With r2SCAN with semicore states, we obtain for an O atom (bonded to 2 Ga and 1 Zn at 1.85 to 1.94 Å) in gallium zinc oxide (amorphous, 2 Ga per 1 Zn) (melt-quench model no. 7, without defects) (remark: such values missed their lab check; a learned potential made the glass) a C_Q (e²qQ/h) of ¹⁷O of 5.27 MHz.